First-principles data

tetragonal AuAg3Ba [I4mm] by DFT-r2SCAN => DOS(EF) (with SOC) 0.30 per eV per atom
tetragonal AuPd5As [P4/mmm] by DFT-r2SCAN => number of 4p electrons per arsenic atom in filled states 3.3, DOS-weighted average of E − EF over occupied As 4p states -5.32 eV
orthorhombic Al3NbTi2 [Cmmm] by DFT-r2SCAN => nearest-neighbour Al–Al distance 2.79 Å, nearest-neighbour Ti–Ti distance 2.81 Å, closest Ti–Nb contact distance 2.82 Å
monoclinic BaOsP2O8 [C2/m] by DFT-r2SCAN => electron DOS effective mass 14 m_0, effective conduction band density of states (300 K) 1.3e+21 cm⁻³, energy separation to the next conduction band of the same spin 0.01 eV, hole effective mass mh* 6.5 m_0, m*_DOS,h 6.4 m_0, hole effective density of states (Nv) at 300 K 4e+20 cm⁻³